Calculations on a lithium-on-zinc substitution (LiZn) in zinc monoselenide (charge -1, atom: Se with 3 Zn at 2.41 Å and 1 Li at 2.47 Å, 2.5 Å from the defect) with HSE06 ΔSCF on r2SCAN geometries (remark: such values missed their lab check, which had only other elements) yield a ΔE_B(Se 3d) relative to the perfect crystal of -0.74 eV. With HSE06 ΔSCF on r2SCAN geometries, we obtain for a phosphorus–molybdenum defect pair (PSe–MoW) in 2H-tungsten(IV) selenide (P63/mmc) (2H polytype, at the measured lattice, charge -1, atom: Se with 1 Mo at 2.52 Å and 2 W at 2.52 Å, 2.5 Å from the defect) (remark: such values missed their lab check, which had only other elements) a ΔE_B(Se 3d) relative to the perfect crystal of -0.50 eV.